DFT results

HSE12 run on CdIn4P4Se in R3m, (11-20) surface, 6.3 Å film finished: computed VBM–CBM gap = 1.6 eV
MS0 run on Ag2 Ga7 Sr3 in C2/m, monoclinic, neutral Sr monovacancy (20-fold site), 36-atom cell, from the pure elements (remark: doubtful: it includes the strain energy of another functional's geometry) finished: formation enthalpy = 2.3 eV
N12 run on Al1 In2 Mg1 Sr1 in I-4m2, tetragonal, neutral Sr antisite on the In site, 25-atom cell, from the pure elements (remark: doubtful: it includes the strain energy of another functional's geometry) finished: formation enthalpy = 1.9 eV
SevenNet-0 (machine-learned potential) run on Co2 Cu1 Ni2 Ru2 in Pm, monoclinic finished: mean atomic volume = 12 A^3/atom